Computed values

Within DFT (r2SCAN), ordered FeCo2Si0.25Ge0.75 (space group No. 221) is found to have a cell volume per atom of 11.4 Å³ per atom.
CrP4V3 (space group No. 6) (under biaxial strain of -1% in the (001) plane) was studied in PET-MAD-S 1.6 (machine-learned potential), where its cell volume per atom equals 12.7 Å³ per atom.
La3NbO7 (space group Pnma) (-2.4% biaxial strain in the (100) plane) was studied in hybrid DFT (HSE06) (remark: doubtful), where its electron effective mass equals 1.70 mₑ.
Within r2SCAN+rVV10, InGaSTe (space group P3m1) (remark: doubtful: it includes the strain energy of another functional's geometry) is found to have an enthalpy of formation of -0.51 eV atom⁻¹.
Within DFT (PBEsol), L12 Pt3Sn (space group Pm-3m) (+2% uniaxial strain along [111]) is found to have a DOS near EF (about ±0.2 eV) of 0.310 states/eV per atom, a mean Fermi velocity ⟨vF⟩ of 3.019 10⁵ m/s, a strain energy per atom of 3.922 meV atom⁻¹ and a uniaxial stress (+ tensile, − compressive) of 3.998 GPa.
Sc5InN6 (space group P4/mmm) (-1% biaxial strain in the (001) plane) was studied in PET-MAD-S 1.6 (machine-learned potential), where its strain energy per atom equals 3.162 meV atom⁻¹ and its mean in-plane normal stress in the tension-positive convention equals -4.527 GPa.
In4NSb3 (space group No. 160) (under 3 GPa) was studied in hybrid DFT (HSE06), where its calculated electronic band gap equals 0.00 eV.
F6RaRb (space group No. 143) was studied in hybrid DFT (HSE06), where its calculated electronic band gap equals 0.00 eV.